According to r2SCAN meta-GGA, Ag5SbSe5 (C2/m) has an interband ε2 (3 eV) of 13 and an interband ε2 (5 eV) of 7.1.
At the r2SCAN meta-GGA level, the Sr-Mg-Zn-Sn compound SrMg2Zn2Sn2 (R-3m, No. 166) shows an interband ε2 (3 eV) of 20 and an interband ε2 (5 eV) of 2.6.
According to r2SCAN meta-GGA, Cu4Au3Zn (Immm) has an interband ε2 (3 eV) of 7.5 and an interband ε2 (5 eV) of 4.8.
According to r2SCAN meta-GGA, the Rh-Zn compound RhZn2 (Pnma, No. 62) has an interband ε2 (0.5 eV) of 49, an interband ε2 (0.75 eV) of 31, an interband ε2 (1 eV) of 20, an interband ε2 (1.25 eV) of 21, an interband ε2 (1.5 eV) of 24 and an interband ε2 (2 eV) of 20.